PBEsol predicts that V2Pd5Pt (I4/mmm) has an energy of mixing from VPt3 and VPd3 in the Pm-3m structure of -10.68 meV/atom, a Poisson's ratio (Hill average) of 0.304, a longitudinal speed of sound in a polycrystal of 5.432 km/s, a transverse speed of sound in a polycrystal of 2.883 km/s and an elastic Debye temperature of 396.3 K.